{"compound": "HgCdLi2Cs2Se4", "space_group": "C222", "method": "DFT-PBEsol", "bulk modulus [GPa]": 25}